Computed values

Within r²SCAN+U, VO (vanadium(II) oxide) [Pmmn] is found to have an elastic constant (C11) of 377 GPa, an elastic constant (C12) of 49.4 GPa, an elastic constant (C13) of 178 GPa, an elastic constant (C22) of 418 GPa, an elastic constant (C23) of 46.1 GPa and an elastic constant (C33) of 288 GPa.
Within r²SCAN+rVV10, C12H13N3O4 [Cc] is found to have an elastic constant (C46) of -1.3 GPa.
Within r²SCAN, Sn2Rh2Ba2N [C2/m] is found to have an elastic constant (C11) of 56.0 GPa, an elastic constant (C12) of 35.3 GPa, an elastic constant (C13) of 38.0 GPa, an elastic constant (C22) of 97.7 GPa, an elastic constant (C23) of 52.4 GPa and an elastic constant (C33) of 89.0 GPa.
Y6AsTe5 [C2/m] was studied in r²SCAN+rVV10, where its elastic constant (C11) equals 108 GPa, its elastic constant (C12) equals 38.6 GPa, its elastic constant (C13) equals 51.9 GPa, its elastic constant (C22) equals 106 GPa, its elastic constant (C23) equals 53.7 GPa and its elastic constant (C33) equals 91.8 GPa.
Within r²SCAN, PdMo3V4 [P4/mmm] is found to have an elastic constant (C11) of 337 GPa, an elastic constant (C12) of 198 GPa, an elastic constant (C13) of 157 GPa, an elastic constant (C33) of 377 GPa, an elastic constant (C44) of 52.4 GPa and an elastic constant (C66) of 126 GPa.
Ba3SbP [Cmmm] was studied in r²SCAN+rVV10, where its elastic constant (C11) equals 45.9 GPa, its elastic constant (C12) equals 23.1 GPa, its elastic constant (C13) equals 14.1 GPa, its elastic constant (C22) equals 56.3 GPa, its elastic constant (C23) equals 15.1 GPa and its elastic constant (C33) equals 56.9 GPa.
Within r²SCAN, Mg6YLa [R-3m] is found to have an elastic constant (C11) of 88.6 GPa, an elastic constant (C12) of 20.3 GPa, an elastic constant (C13) of 13.6 GPa, an elastic constant (C33) of 90.2 GPa, an elastic constant (C44) of 24.5 GPa and an elastic constant (C14) of -11.9 GPa.
HfBa4N4 [P-1] was studied in r²SCAN, where its elastic constant (C45) equals -1.0 GPa, its elastic constant (C46) equals -0.4 GPa and its elastic constant (C56) equals 0.1 GPa.